{"formula": "BN2Ti4(023) slab", "sg": "Cmcm", "xc": "r2SCAN meta-GGA", "surface energy [J/m²]": 2.40}
{"formula": "Cu2In2S5Zn(501) slab", "sg": "C2221", "xc": "r2SCAN meta-GGA", "surface energy [J/m²]": 0.56}
{"formula": "BaP2(10-1) slab", "sg": "P21/c", "xc": "r²SCAN+rVV10", "surface energy [J/m²]": 0.74}
{"formula": "In4S(110) slab", "sg": "I4/m", "xc": "r²SCAN+rVV10", "surface energy [J/m²]": 0.21}